Nd2Ga7 (Fm-3m, no. 225) by r²SCAN, with independent particles → extinction coefficient κ of the film at a wavelength of 365 nm 3.59, real part of the film's complex refractive index at 365 nm 1.87
CrTi2O5 (P-1, no. 2) by r²SCAN+U with the gap of HSE06, with independent particles → extinction coefficient κ of the film at a wavelength of 365 nm 0.18, real part of the film's complex refractive index at 365 nm 2.37